| Formula | Symmetry | System | Theory | Remark | Result |
|---|---|---|---|---|---|
| BaAu3Si | I4mm | - | HSE06 | doubtful: it includes the strain energy of another functional's geometry | energy of formation -0.52 eV per atom |
| Ti2VCN2 | I4mm, #107 | boron atom occupying a carbon lattice site, 1 in 5 | LDA | - | density of states within about 0.4 eV of the Fermi level 0.471 states/eV per atom |
| Cs2Rb2ZnBi2 | R-3m, #166 | - | r2SCAN | - | mean electron mass 0.24 electron masses |
| ordered Mg0.4Cd0.6S0.2Te0.8 (11-20) surface | R3m, #160 | 8.9 Å film | vdW-DF-cx | - | calculated smallest direct gap 1.946 eV |
| Y4GaTeSe2 | P2/m, #10 | neutral tellurium monovacancy, 32-atom cell, from the pure elements | r2SCAN | - | defect formation energy 3.81 eV |
| BaCu6As2 | P4/mmm | Ge substituting for As, 1 in 8 | PBEsol | - | substitution energy 0.66 eV |
| BaNiCu2 | R3m, #160 | neutral copper on the nickel site, 32-atom cell | r2SCAN | - | density of states within about 0.4 eV of the Fermi level 0.554 states/eV per atom |
| Hf3NbN4 | R-3m | (11-20) surface, 7.9 Å film | r2SCAN+rVV10 | - | work function 3.76 eV |
| Hf2ZrVN4 (11-20) surface | R3m, #160 | 4.7 Å film | PBEsol | - | density of states within about 0.2 eV of the Fermi level 0.613 states/eV per atom |
| Y2SSeH2 (11-20) surface | P-3m1, #164 | 9.4 Å film | PBEsol | - | electron affinity 2.97 eV |
| D019 Ti3Sn | - | niobium atom occupying a tin lattice site, 1 in 6 | r2SCAN | - | density of states within about 0.4 eV of the Fermi level 1.109 states/eV per atom |
| PdZn7 | Fm-3m, #225 | cobalt atom occupying a palladium lattice site, 1 in 4 | HSE06 | doubtful | substitution energy 2.08 eV |
| Sc2HfPd3Ge3 | Amm2 | neutral Ge-on-Sc antisite, 36-atom cell, from the pure elements | PBEsol | - | defect formation energy 3.07 eV |
| BaZnTiSe4 (100) surface | P4/nbm, #125 | 4.1 Å film | vdW-DF-cx | doubtful: it includes the strain energy of another functional's geometry | surface energy 0.36 J/m² |
| Cs2MgCl4 | I4/mmm | (001) surface, 8.4 Å film | TPSS | doubtful: it includes the strain energy of another functional's geometry | surface energy 0.05 J/m² |
| MoAl5 | P6322, #182 | tin atom occupying an aluminum lattice site (site 2 of 3), 1 in 30 | LDA | doubtful: it includes the strain energy of another functional's geometry | substitution energy 1.12 eV |
| Co6Al7Ga | Pm | - | r2SCAN | - | calculated band gap 0.00 eV |
| Bi4Ge3O12 | I-43d | Ag substituting for Ge, 1 in 6 | SevenNet-l3i5 (machine-learned potential) | - | substitution energy 6.65 eV |
| ordered Ga0.5Al0.5P0.75As0.25 | C2, #5 | neutral gallium monovacancy, 32-atom cell, from the pure elements | PBEsol | - | defect formation energy 4.20 eV |
| PtAu4Cu5 | P4/mmm, #123 | - | PET-MAD-S 1.6 (machine-learned potential) | - | shear modulus (Hill average) 40.14 GPa; Young's modulus (Hill average) 110.0 GPa; elastic constant C11 191.7 GPa; elastic constant C12 112.8 GPa; elastic constant C13 129.0 GPa; elastic constant C33 153.3 GPa |
| Si2C | I-4m2, #119 | - | r2SCAN+rVV10 | - | density of states within about 0.2 eV of the Fermi level 0.130 states/eV per atom |
| La8GeSe7 | I4/mmm | neutral La vacancy (site 3 of 3), 32-atom cell, from the pure elements | r2SCAN | - | defect formation energy 2.72 eV |
| CaPd2In7 | I4/mmm, #139 | - | HSE06 | - | calculated band gap 0.00 eV |
| ordered Hf0.5Ti0.5CuGe2 | P4mm, #99 | - | HISS | - | density of states within about 0.4 eV of the Fermi level 0.321 states/eV per atom |
| Ti3TaNb2Ge4 | Amm2, #38 | - | r2SCAN | - | density of states within about 0.4 eV of the Fermi level 0.398 states/eV per atom; energy of mixing from Ti3Ta3Ge4 and Ti3Nb3Ge4 in the Amm2 structure 7.042 meV/atom |
| Ca4Y3ScTe8 | R-3m, #166 | lanthanum atom occupying an yttrium lattice site, 1 in 6 | optB88-vdW | - | density of states within about 0.4 eV of the Fermi level 0.509 states/eV per atom |
| Ni2Si | - | (100) film, about 8 Å thick, with Co for the outermost Ni | HISS | - | calculated band gap 0.00 eV |
| HfS3 | P21/m, #11 | iodine atom occupying a sulfur lattice site (site 3 of 3), 1 in 24 | PBEsol | - | calculated gap between filled and empty levels 0.000 eV |
| Bi4As2S3 | P-3m1, #164 | selenium atom occupying a sulfur lattice site (3-fold site), 1 in 12 | r2SCAN+D3(BJ) | - | lattice constant a 4.108 Å; lattice constant c 16.27 Å; mean distance from the doped site to its 3 nearest neighbours 2.844 Å; change in volume per atom 0.567 % |
| WCo2Ni | I4/mmm | - | HSE06 | - | calculated band gap 0.00 eV |
| PdNi2 (10-10) surface | P-3m1, #164 | 4.5 Å film | HSE06 | - | density of states within about 0.2 eV of the Fermi level 0.281 states/eV per atom; spin polarisation near the Fermi level -1.13 %; largest spin moment on one atom 1.327 μB |
| CaRh6As4 | P-6m2, #187 | neutral arsenic monovacancy (6-fold site), 33-atom cell | HSE06 | - | density of states within about 0.4 eV of the Fermi level 0.322 states/eV per atom |